* VSe2 (space group R3m): v2-sregTM spin polarization near the Fermi level 8.04 %, largest on-site spin moment 0.971 μB
* La2Pd4Sb2AsP (space group P-4m2), 1 + 1 superlattice: DFT (PBEsol) E_form -0.98 eV per atom
* MnVFeSi (space group F-43m), 1 + 1 superlattice: DFT (PBEsol) (remark: not the ground state) E_form -0.32 eV per atom
* orthorhombic SSeY (space group Pmmm), (1+1) SL: DFT (PBEsol) E_form -1.67 eV per atom
* trigonal AsHfPRh₂ (space group P3m1), (3+3) SL: PET-OMat-S (machine-learned potential) E_form -0.76 eV per atom
* rhombohedral Al₃CoNi₂PtRu (space group R3m), (2+2) SL: DFT (PBEsol) DOS within ~0.4 eV of E_F 0.843 states/eV per atom, spin polarization near the Fermi level -39.16 %, largest on-site spin moment 1.560 μB
* SrPd2Ga (space group Pmmn): MACE-MPA-0 (machine-learned potential) Hill-averaged shear modulus G_H 18.20 GPa, E_VRH 47.89 GPa, Poisson's ratio (Voigt–Reuss–Hill average) 0.316, aggregate compressional wave velocity V_P 3.152 km s⁻¹, transverse acoustic velocity v_T in polycrystalline form 1.635 km s⁻¹, θ_D from the mean sound velocity 192.8 K
* orthorhombic Ge₄MoV (space group Cmmm), (1+1) SL: DFT (r2SCAN) average nearest-neighbor distance around V (CN = 10) 2.694 angstrom